First-principles data

1. tetragonal CoFeCaP2 (space group I-4m2): HSE12s cell volume per atom 13.4 Å³ per atom
2. trigonal Al2NP (space group P3m1): BLYP cell volume per atom 16.0 Å³ per atom
3. CdZn7S8 (space group P3m1): r²SCAN cell volume per atom 20.3 Å³ per atom
4. monoclinic SrBa5O2S4 (space group C2/m): SevenNet-0 (machine-learned potential) cell volume per atom 28.5 Å³ per atom
5. tetragonal W4La2Si3GeC2 (space group I4mm): PET-OMAD-S (machine-learned potential) cell volume per atom 16.2 Å³ per atom
6. rhombohedral RuNa2I6 (space group R-3): r2SCAN+rVV10 cell volume per atom 34.6 Å³ per atom
7. rhombohedral Ge2BiSbTe5 (space group R3m): vdW-DF3-opt1 cell volume per atom 30.6 Å³ per atom
8. tetragonal AuCs2H5 (space group I4mm): r²SCAN cell volume per atom 23.1 Å³ per atom